Simulation summary

## the aqueous cleavage of the Si-Si bond of Si(OH)-Si at a corner of a ten-atom cage cut from silicon and capped with H, as on a (111) face (a cluster model of silicon) by water (helped by H3PO4), 3 further explicit waters, etchant at 1 mol/L, associative path
ωB97M-V/SMD//B3LYP-D4 results
remark: this method missed its lab check
gas-phase electronic part of the Gibbs energy barrier at 25 °C: 14.1 kJ/mol
continuum solvation part of the Gibbs energy barrier at 25 °C: 43.0 kJ/mol
zero-point part of the Gibbs energy barrier at 25 °C: -9.1 kJ/mol
thermal enthalpy part of the Gibbs energy barrier at 25 °C: 0.9 kJ/mol
entropic (-TΔS) part of the Gibbs energy barrier at 25 °C: 53.7 kJ/mol

## H3O⁺-mediated Si–Ge bond hydrolysis in SiH(OH)2–GeH3 (SiGe cluster model) in aqueous solution, 3 extra explicit H2O, [etchant] = 1 M, direct route, no adduct
ωB97M-V/SMD//B3LYP-D4 results
remark: this method missed its lab check; probably too high, as the hydronium must stay beside the bond; ωB97M-V's barriers for Ge and SiGe are far above those from measured etch rates
gas-phase electronic part of the Gibbs energy barrier at 25 °C: 230.2 kJ/mol
continuum solvation part of the Gibbs energy barrier at 25 °C: -172.2 kJ/mol
zero-point part of the Gibbs energy barrier at 25 °C: 8.2 kJ/mol
thermal enthalpy part of the Gibbs energy barrier at 25 °C: -5.5 kJ/mol
entropic (-TΔS) part of the Gibbs energy barrier at 25 °C: 60.7 kJ/mol

## hydrolysis of the Si–N bond in the silicon nitride cluster model Si(NH2)2(OH)-NHSiH3 by water in aqueous solution, associative pathway in pure water, 6 extra explicit H2O
ωB97M-V/SMD//B3LYP-D4 results
remark: this method missed its lab check; ωB97M-V's Si-N barriers are far below those from measured etch rates
gas-phase electronic part of the Gibbs energy barrier at 25 °C: 30.7 kJ/mol
continuum solvation part of the Gibbs energy barrier at 25 °C: -50.7 kJ/mol
zero-point part of the Gibbs energy barrier at 25 °C: 15.6 kJ/mol
thermal enthalpy part of the Gibbs energy barrier at 25 °C: -7.0 kJ/mol
entropic (-TΔS) part of the Gibbs energy barrier at 25 °C: 62.0 kJ/mol

## the aqueous cleavage of the Ti-O bond of Ti(OH)F2-OTi(OH)3 (a cluster model of TiO2) by water, 3 further explicit waters, in pure water, hydrolysis
ωB97M-V/SMD//B3LYP-D4 results
remark: this method missed its lab check; the metal has fewer neighbors than in many solids, so may react far more easily than its film; the metal may hold too few waters; ωB97M-V's barriers on metals are below measured ones; forms with a further bridge, which can be much lower, were left out
gas-phase electronic part of the Gibbs energy barrier at 25 °C: 58.0 kJ/mol
continuum solvation part of the Gibbs energy barrier at 25 °C: -18.8 kJ/mol
zero-point part of the Gibbs energy barrier at 25 °C: -0.3 kJ/mol
thermal enthalpy part of the Gibbs energy barrier at 25 °C: -3.6 kJ/mol
entropic (-TΔS) part of the Gibbs energy barrier at 25 °C: 5.7 kJ/mol

## the aqueous oxidation of the Si-Sb bond of Si(OH)3-SbH2 (a cluster model of antimony-doped silicon) by peracetic acid, 3 further explicit waters, etchant at 1 mol/L, one-step oxidation
ωB97M-V/SMD//B3LYP-D4 results
remark: this method missed its lab check
gas-phase electronic part of the Gibbs energy barrier at 25 °C: 17.2 kJ/mol
continuum solvation part of the Gibbs energy barrier at 25 °C: -1.5 kJ/mol
zero-point part of the Gibbs energy barrier at 25 °C: 1.0 kJ/mol
thermal enthalpy part of the Gibbs energy barrier at 25 °C: -2.6 kJ/mol
entropic (-TΔS) part of the Gibbs energy barrier at 25 °C: 59.9 kJ/mol

## the aqueous cleavage of the Cd-S bond of Cd(OH)(H2O)2-SH (a cluster model of CdS) by HBr, 3 further explicit waters, etchant at 1 mol/L, its parts already together, a path on which the metal first binds the new group
ωB97M-V/SMD//B3LYP-D4 results
remark: this method missed its lab check; the metal has fewer neighbors than in many solids, so may react far more easily than its film; the metal may hold too few waters; ωB97M-V's barriers on metals are below measured ones
gas-phase electronic part of the Gibbs energy barrier at 25 °C: 89.0 kJ/mol
continuum solvation part of the Gibbs energy barrier at 25 °C: -27.8 kJ/mol
zero-point part of the Gibbs energy barrier at 25 °C: -6.9 kJ/mol
thermal enthalpy part of the Gibbs energy barrier at 25 °C: 0.1 kJ/mol
entropic (-TΔS) part of the Gibbs energy barrier at 25 °C: 0.0 kJ/mol

## Si-H bond cleavage in Si(GeH3)3-H (SiGe cluster model) by aqueous NH2O⁻, explicit solvation by 3 further H2O, 1 mol dm⁻³ etchant, by an associative mechanism
ωB97M-V/SMD//B3LYP-D4 results
remark: this method missed its lab check
gas-phase electronic part of the Gibbs energy barrier at 25 °C: 3.6 kJ/mol
continuum solvation part of the Gibbs energy barrier at 25 °C: 28.0 kJ/mol
zero-point part of the Gibbs energy barrier at 25 °C: -6.6 kJ/mol
thermal enthalpy part of the Gibbs energy barrier at 25 °C: 3.7 kJ/mol
entropic (-TΔS) part of the Gibbs energy barrier at 25 °C: 47.1 kJ/mol

## aqueous Si(OSiH3)(OH)2-OSiH3 + OH⁻ reaction (Si–O cleavage, SiO2 cluster model), no additional explicit H2O molecules, 1 mol/L etchant, associative route
ωB97M-V/SMD//B3LYP-D4 results
remark: this method missed its lab check; with so few waters the barrier may be far off
gas-phase electronic part of the Gibbs energy barrier at 25 °C: 13.7 kJ/mol
continuum solvation part of the Gibbs energy barrier at 25 °C: 37.5 kJ/mol
zero-point part of the Gibbs energy barrier at 25 °C: -0.3 kJ/mol
thermal enthalpy part of the Gibbs energy barrier at 25 °C: -3.6 kJ/mol
entropic (-TΔS) part of the Gibbs energy barrier at 25 °C: 8.6 kJ/mol

## the aqueous oxidation of the Si-Si bond of SiHF-Si on an edge of a ten-atom cage cut from silicon and capped with H, as on a (100) face (a cluster model of silicon) by H2O2 with HCl, 3 further explicit waters, etchant at 1 mol/L, its parts already together, one-step oxidation
ωB97M-V/SMD//B3LYP-D4 results
remark: this method missed its lab check
gas-phase electronic part of the Gibbs energy barrier at 25 °C: 80.9 kJ/mol
continuum solvation part of the Gibbs energy barrier at 25 °C: -53.5 kJ/mol
zero-point part of the Gibbs energy barrier at 25 °C: -0.8 kJ/mol
thermal enthalpy part of the Gibbs energy barrier at 25 °C: -0.3 kJ/mol
entropic (-TΔS) part of the Gibbs energy barrier at 25 °C: 58.9 kJ/mol

## the aqueous cleavage of the Si-Sb bond of SiF3-SbH2 (a cluster model of antimony-doped silicon) by F⁻, 3 further explicit waters, etchant at 1 mol/L, associative path
ωB97M-V/SMD//B3LYP-D4 results
remark: this method missed its lab check; rough, as its top isn't a saddle
gas-phase electronic part of the Gibbs energy barrier at 25 °C: -38.7 kJ/mol
continuum solvation part of the Gibbs energy barrier at 25 °C: 13.6 kJ/mol
zero-point part of the Gibbs energy barrier at 25 °C: 5.6 kJ/mol
thermal enthalpy part of the Gibbs energy barrier at 25 °C: 0.7 kJ/mol
entropic (-TΔS) part of the Gibbs energy barrier at 25 °C: 53.1 kJ/mol

## wet-etch step in which the Ge-O bond of the SiGe oxide model Ge(OH)3-OSiH3 is acid-hydrolyzed with aqueous H3O⁺, 1 further explicit water, etchant at 1 mol/L, associative path
ωB97M-V/SMD//B3LYP-D4 results
remark: this method missed its lab check; with so few waters the barrier may be far off
gas-phase electronic part of the Gibbs energy barrier at 25 °C: -92.0 kJ/mol
continuum solvation part of the Gibbs energy barrier at 25 °C: 78.0 kJ/mol
zero-point part of the Gibbs energy barrier at 25 °C: 21.0 kJ/mol
thermal enthalpy part of the Gibbs energy barrier at 25 °C: -2.6 kJ/mol
entropic (-TΔS) part of the Gibbs energy barrier at 25 °C: 53.5 kJ/mol

## cleavage of the Si–O bond in Si(OH)3-OH by OH⁻ in aqueous solution, no additional explicit H2O molecules, 1 mol/L etchant, associative route
ωB97M-V/SMD//B3LYP-D4 results
remark: this method missed its lab check; with so few waters the barrier may be far off
gas-phase electronic part of the Gibbs energy barrier at 25 °C: 23.2 kJ/mol
continuum solvation part of the Gibbs energy barrier at 25 °C: 24.4 kJ/mol
zero-point part of the Gibbs energy barrier at 25 °C: 1.4 kJ/mol
thermal enthalpy part of the Gibbs energy barrier at 25 °C: -4.1 kJ/mol
entropic (-TΔS) part of the Gibbs energy barrier at 25 °C: 10.0 kJ/mol

## aqueous Si(OH)2F-OSi(OH)3 + HF2⁻ reaction (Si–O cleavage, SiO2 cluster model), explicit solvation by 3 further H2O, 1 mol dm⁻³ etchant, by an associative mechanism
ωB97M-V/SMD//B3LYP-D4 results
remark: this method missed its lab check
gas-phase electronic part of the Gibbs energy barrier at 25 °C: 81.1 kJ/mol
continuum solvation part of the Gibbs energy barrier at 25 °C: -47.2 kJ/mol
zero-point part of the Gibbs energy barrier at 25 °C: 4.0 kJ/mol
entropic (-TΔS) part of the Gibbs energy barrier at 25 °C: 4.2 kJ/mol

## the aqueous cleavage of the Si-H bond of SiH(CH3)2-H (a cluster model of hydrogen-rich SiC or SiCO) by HF2⁻, 3 further explicit waters, etchant at 1 mol/L, direct path with no adduct
ωB97M-V/SMD//B3LYP-D4 results
remark: this method missed its lab check
gas-phase electronic part of the Gibbs energy barrier at 25 °C: 51.4 kJ/mol
continuum solvation part of the Gibbs energy barrier at 25 °C: 8.7 kJ/mol
zero-point part of the Gibbs energy barrier at 25 °C: -7.8 kJ/mol
thermal enthalpy part of the Gibbs energy barrier at 25 °C: 11.0 kJ/mol
entropic (-TΔS) part of the Gibbs energy barrier at 25 °C: 20.4 kJ/mol

## H2O2-induced Ge–Ge bond oxidation in a GeH2(GeH3)-GeH3 cluster modeling elemental Ge under aqueous conditions, 1 extra explicit H2O, 1 M etchant, one-step oxidation
ωB97M-V/SMD//B3LYP-D4 results
remark: this method missed its lab check; ωB97M-V's barriers for Ge and SiGe are far above those from measured etch rates
gas-phase electronic part of the Gibbs energy barrier at 25 °C: 141.2 kJ/mol
continuum solvation part of the Gibbs energy barrier at 25 °C: -8.5 kJ/mol
zero-point part of the Gibbs energy barrier at 25 °C: 1.1 kJ/mol
thermal enthalpy part of the Gibbs energy barrier at 25 °C: 0.1 kJ/mol
entropic (-TΔS) part of the Gibbs energy barrier at 25 °C: 47.6 kJ/mol

## H3PO4-mediated scission of the Si–O bond of Si(C6H5)(OH)2-OSiH3, a cluster model of a low-κ film or a silane monolayer, in water, explicit solvation by 3 further H2O, 1 mol dm⁻³ etchant, by an associative mechanism
ωB97M-V/SMD//B3LYP-D4 results
remark: this method missed its lab check
gas-phase electronic part of the Gibbs energy barrier at 25 °C: -64.8 kJ/mol
continuum solvation part of the Gibbs energy barrier at 25 °C: 65.2 kJ/mol
zero-point part of the Gibbs energy barrier at 25 °C: 4.5 kJ/mol
thermal enthalpy part of the Gibbs energy barrier at 25 °C: -3.8 kJ/mol
entropic (-TΔS) part of the Gibbs energy barrier at 25 °C: 64.9 kJ/mol

## Ge–O scission by HF2⁻(aq) in the Ge(OH)3-OSiH3 cluster representing the oxide of SiGe, no additional explicit H2O molecules, 1 mol/L etchant, associative route
ωB97M-V/SMD//B3LYP-D4 results
remark: this method missed its lab check; with so few waters the barrier may be far off
gas-phase electronic part of the Gibbs energy barrier at 25 °C: 32.3 kJ/mol
continuum solvation part of the Gibbs energy barrier at 25 °C: -0.7 kJ/mol
zero-point part of the Gibbs energy barrier at 25 °C: -2.0 kJ/mol
thermal enthalpy part of the Gibbs energy barrier at 25 °C: -1.5 kJ/mol
entropic (-TΔS) part of the Gibbs energy barrier at 25 °C: 1.7 kJ/mol

## aqueous Sn(OH)3-OSn(OH)3 + OH⁻ reaction (Sn–O cleavage, SnO2 cluster model), with 6 extra water molecules treated explicitly, 1 mol L⁻¹ etchant, via hydrolysis
ωB97M-V/SMD//B3LYP-D4 results
remark: this method missed its lab check; the metal has fewer neighbors than in many solids, so may react far more easily than its film; the metal may hold too few waters; ωB97M-V's barriers on metals are below measured ones; forms with a further bridge, which can be much lower, were left out
gas-phase electronic part of the Gibbs energy barrier at 25 °C: 57.0 kJ/mol
continuum solvation part of the Gibbs energy barrier at 25 °C: -6.6 kJ/mol
zero-point part of the Gibbs energy barrier at 25 °C: -9.7 kJ/mol
thermal enthalpy part of the Gibbs energy barrier at 25 °C: 2.1 kJ/mol
entropic (-TΔS) part of the Gibbs energy barrier at 25 °C: -6.2 kJ/mol

## the aqueous cleavage of the Si-N bond of SiF3-NHBH2 (a cluster model of SiBN) by H3PO4, 3 further explicit waters, etchant at 1 mol/L, associative path
ωB97M-V/SMD//B3LYP-D4 results
remark: this method missed its lab check; ωB97M-V's Si-N barriers are far below those from measured etch rates
gas-phase electronic part of the Gibbs energy barrier at 25 °C: 64.5 kJ/mol
continuum solvation part of the Gibbs energy barrier at 25 °C: -64.4 kJ/mol
zero-point part of the Gibbs energy barrier at 25 °C: 2.5 kJ/mol
thermal enthalpy part of the Gibbs energy barrier at 25 °C: -3.4 kJ/mol
entropic (-TΔS) part of the Gibbs energy barrier at 25 °C: 62.8 kJ/mol

## Si-Si bond cleavage in SiH(SiH3)2-SiH3 (a cluster model of silicon) by F⁻ in aqueous solution, explicit solvation by 4 further H2O, 1 mol dm⁻³ etchant, by an associative mechanism
ωB97M-V/SMD//B3LYP-D4 results
remark: this method missed its lab check
gas-phase electronic part of the Gibbs energy barrier at 25 °C: 5.6 kJ/mol
continuum solvation part of the Gibbs energy barrier at 25 °C: 54.8 kJ/mol
zero-point part of the Gibbs energy barrier at 25 °C: -7.6 kJ/mol
thermal enthalpy part of the Gibbs energy barrier at 25 °C: 0.8 kJ/mol
entropic (-TΔS) part of the Gibbs energy barrier at 25 °C: 52.0 kJ/mol

## Si-Si bond of SiF2-Si on an edge of an H-terminated ten-atom silicon cluster (a (100) surface model), oxidized by H2O2 in the presence of HF in water, multi-step oxidation pathway, 3 extra explicit waters, 1 mol L⁻¹ pre-associated etchant
ωB97M-V/SMD//B3LYP-D4 results
remark: this method missed its lab check
gas-phase electronic part of the Gibbs energy barrier at 25 °C: 17.6 kJ/mol
continuum solvation part of the Gibbs energy barrier at 25 °C: -15.6 kJ/mol
zero-point part of the Gibbs energy barrier at 25 °C: -1.3 kJ/mol
thermal enthalpy part of the Gibbs energy barrier at 25 °C: -0.2 kJ/mol
entropic (-TΔS) part of the Gibbs energy barrier at 25 °C: 58.0 kJ/mol

## Si-Si bond cleavage in SiH2(SiH3)-SiH3 (a cluster model of silicon) by HF in aqueous solution, explicit solvation by 6 further H2O, 1 mol dm⁻³ etchant, by an associative mechanism
ωB97M-V/SMD//B3LYP-D4 results
remark: this method missed its lab check
gas-phase electronic part of the Gibbs energy barrier at 25 °C: 75.0 kJ/mol
continuum solvation part of the Gibbs energy barrier at 25 °C: -17.2 kJ/mol
zero-point part of the Gibbs energy barrier at 25 °C: -2.9 kJ/mol
thermal enthalpy part of the Gibbs energy barrier at 25 °C: 2.9 kJ/mol
entropic (-TΔS) part of the Gibbs energy barrier at 25 °C: 46.4 kJ/mol

## wet-etch step in which HCl in water breaks the Zn-S bond of the ZnS cluster model Zn(OH)(H2O)2-SH, extra explicit H2O: 3, etchant: 1 mol/L, preassociated, pathway: metal binds incoming ligand first
ωB97M-V/SMD//B3LYP-D4 results
remark: this method missed its lab check; the metal has fewer neighbors than in many solids, so may react far more easily than its film; the metal may hold too few waters; ωB97M-V's barriers on metals are below measured ones
gas-phase electronic part of the Gibbs energy barrier at 25 °C: 129.6 kJ/mol
continuum solvation part of the Gibbs energy barrier at 25 °C: -67.7 kJ/mol
zero-point part of the Gibbs energy barrier at 25 °C: -1.8 kJ/mol
thermal enthalpy part of the Gibbs energy barrier at 25 °C: -1.7 kJ/mol
entropic (-TΔS) part of the Gibbs energy barrier at 25 °C: 3.2 kJ/mol

## H3O⁺-mediated Ge–Si bond hydrolysis in GeH3–SiH3 (SiGe cluster model) in aqueous solution, 3 extra explicit H2O, [etchant] = 1 M, direct route, no adduct
ωB97M-V/SMD//B3LYP-D4 results
remark: this method missed its lab check; ωB97M-V's barriers for Ge and SiGe are far above those from measured etch rates
gas-phase electronic part of the Gibbs energy barrier at 25 °C: 144.2 kJ/mol
continuum solvation part of the Gibbs energy barrier at 25 °C: 11.2 kJ/mol
zero-point part of the Gibbs energy barrier at 25 °C: -2.0 kJ/mol
thermal enthalpy part of the Gibbs energy barrier at 25 °C: -1.7 kJ/mol
entropic (-TΔS) part of the Gibbs energy barrier at 25 °C: 51.9 kJ/mol